With HSE06, we obtain for LiBaSr$_{3}$Bi$_{3}$O$_{12}$ [R$\bar{3}$m, #166] (remark: doubtful: the cell and its end members may not have kept one structure) an energy of mixing ΔE$_{mix}$ (reference states: LiBa$_{4}$Bi$_{3}$O$_{12}$ and LiSr$_{4}$Bi$_{3}$O$_{12}$, both in space group Im$\bar{3}$m) of 1.137 meV per atom.